1. Y5SiTe5 (space group C2/m): r2SCAN+SOC (remark: doubtful: it includes the strain energy of another functional's geometry) formation enthalpy -1.57 eV atom⁻¹
2. WCr4Ga (space group F-43m), copper replacing chromium (Cu_Cr), 1 in 16: r2SCAN meta-GGA substitution energy 0.99 eV
3. MgScZn3 (space group Cmcm), (001) surface, 4.3 Å film: WC mean density of states in a window of roughly ±0.2 eV centred on EF 0.880 states/eV per atom
4. ordered Mg0.5Cd0.25Zn0.25Se (space group Cm), (010)-oriented surface, 4.2 Å film: r2SCAN+D3(BJ) CBM depth below vacuum 3.23 eV
5. YZnRhGe2 (space group I-4m2), neutral vacancy on the yttrium sublattice (V_Y), 25-atom cell: GGA-PBEsol mean density of states in a window of roughly ±0.4 eV centred on EF 0.513 states/eV per atom
6. Nb3Al2C (space group P4132), (001) surface, 8.8 Å film: r2SCAN+rVV10 surface energy 3.02 J/m2
7. Ti2VSn, (110) slab, about 12 Å thick (on the ordered crystal's own axes): DFT-LDA work function 4.36 eV
8. CaIn2Te4 (space group Cccm), bismuth replacing tellurium (Bi_Te) (site 2 of 2), 1 in 16: r2SCAN+D3(BJ)-ATM (remark: doubtful: it includes the strain energy of another functional's geometry) substitution energy 1.68 eV
9. Cs2PdI2Br4 (space group I4/mmm): HSE06 hybrid DFT calculated largest eigenvalue gap in the neighborhood of the Fermi level 1.530 eV, calculated energy separation between the highest filled and lowest empty states 1.530 eV
10. BaAg2SiS2Te2 (space group C2), (100)-oriented surface, 14.2 Å film: r2SCAN meta-GGA (remark: doubtful: the cells may differ in a second way, such as a distortion that only some of them made, so their differences needn't come from the stated change) CBM depth below vacuum 3.77 eV
11. ordered In0.6Al0.4P0.2Sb0.8 (space group Cm), (010)-oriented surface, 6.6 Å film: r2SCAN meta-GGA mean NN distance 2.606 Å, vertical distance between the film's topmost and bottommost nuclei 5.166 Å, shortest interatomic distance 2.320 Å
12. Fe3Ir (space group P4/mmm), platinum replacing iridium (Pt_Ir), 1 in 8: r2SCAN meta-GGA substitution energy -0.07 eV